Simulation summary

crystal; case; theory; remark; fraction of the CBM state localized on layer 1 from the bottom [%]; fraction of the CBM state localized on layer 2 from the bottom [%]; fraction of the CBM state localized on layer 3 from the bottom [%]; fraction of the CBM state localized on layer 4 from the bottom [%]
4-layer MoS2 with AbA CaC AbA BcB stacking; sites lettered from the bottom, anions in capitals; r2SCAN+rVV10; not checked against measurements; 0.00; 100; 0.00; 0.00
4-monolayer-thick MoSe2 film stacked as AbA BaB AbA BaB; sites lettered from the bottom, anions in capitals; r2SCAN+rVV10; not checked against measurements; 14; 36; 36; 14
4-layer stack of BN in Ab Bc Cb Ac stacking; sites lettered from the bottom, anions in capitals; rev-vdW-DF2 with spin-orbit coupling; not checked against measurements; 9; 41; 41; 9
4-layer stack of H-MoTe2 in AbA CaC AbA BaB stacking; sites lettered from the bottom, anions in capitals; r2SCAN+rVV10; not checked against measurements; 12; 40; 33; 14
4-layer WS2 nanosheet with mixed stacking (AbA BcB CbC BaB); sites lettered from the bottom, anions in capitals; HSE06 on r2SCAN+rVV10 geometries; not checked against measurements; 100; 0.00; 0.00; 0.00
a 4-layer stack of WSe2 in AbA CaC AcA CaC stacking; sites lettered from the bottom, anions in capitals; rev-vdW-DF2 with spin-orbit coupling; not checked against measurements; 16; 46; 23; 15
a 4-layer stack of InSe in AbbA CaaC AccA CbbC stacking; sites lettered from the bottom, anions in capitals; rev-vdW-DF2 with spin-orbit coupling; not checked against measurements; 24; 26; 26; 24